Calculated properties

crystal & symmetry & method & heat of formation [eV per atom] \\
\hline
hexagonal LiO$_{2}$Ta & P6$_{3}$/mmc & DFT-HSE06 & -2.47 \\
orthorhombic Co$_{3}$Ge$_{3}$Li$_{2}$Mn$_{3}$Ni & Imm2 & DFT-r2SCAN & -0.24 \\
monoclinic PdS$_{3}$Si & C2/m & r2SCAN+rVV10 & -0.62 \\
monoclinic CsF$_{8}$OP & P2$_{1}$/m & r2SCAN+rVV10 & -2.24 \\
monoclinic F$_{3}$Nb$_{2}$O$_{3}$ & P2 & DFT-HSE06 & -2.91 \\
tetragonal InOBr (indium oxybromide) & I4/m & r2SCAN+rVV10 & -1.42 \\
rhombohedral Cr$_{3}$Mg$_{16}$S$_{19}$ & R3 & DFT-r2SCAN & -1.54 \\
hexagonal NSV$_{2}$ & P6$_{3}$/mmc & DFT-r2SCAN & -1.15 \\
orthorhombic AsCdCs$_{2}$CuK$_{2}$Sn & Pmma & DFT-r2SCAN & -0.33 \\
tetragonal LaMnOSb & P4/nmm & DFT-r2SCAN & -2.02 \\
BaAu5 & P6/mmm & DFT-r2SCAN & -0.49 \\
calcite-type AlBO3 & R-3c & DFT-HSE06 & -2.83 \\